DFT results

Task: estimate the r2SCAN+rVV10 result for Bi3O2Sr6 (space group I4/mmm).
Answer: states at the Fermi level 0.47 per eV per atom

Task: estimate the r²SCAN result for RhSbSe (space group Pmn21).
Answer: states at the Fermi level 0.062 per eV per atom

Task: estimate the r²SCAN result for Ag2Ba2Sr3 (space group C2/m).
Answer: states at the Fermi level 0.76 per eV per atom

Q: What does r²SCAN give for SrIn5Ga (space group P4/mmm)?
A: The states at the Fermi level is 0.37 per eV per atom.

Task: estimate the r²SCAN result for Sr2CaAg3 (space group P-3m1).
Answer: states at the Fermi level 0.80 per eV per atom

Task: estimate the r²SCAN result for B2Hf2Ti (space group Immm).
Answer: states at the Fermi level 0.34 per eV per atom

Task: estimate the r²SCAN result for SiTiZr (space group P4/nmm).
Answer: states at the Fermi level 0.47 per eV per atom

Q: What does r²SCAN give for As2PY3 (space group Fddd)?
A: The states at the Fermi level is 0.071 per eV per atom.

Q: What does r²SCAN give for Ni2PdZn3 (space group P4/mmm)?
A: The states at the Fermi level is 0.31 per eV per atom.

Task: estimate the r²SCAN result for LaIrAs (space group I41md).
Answer: states at the Fermi level 0.52 per eV per atom

Q: What does r²SCAN give for GeSU (space group P4/nmm)?
A: The states at the Fermi level is 0.91 per eV per atom.

Q: What does r²SCAN give for LaNb2Os2 (space group I4/mmm)?
A: The states at the Fermi level is 0.62 per eV per atom.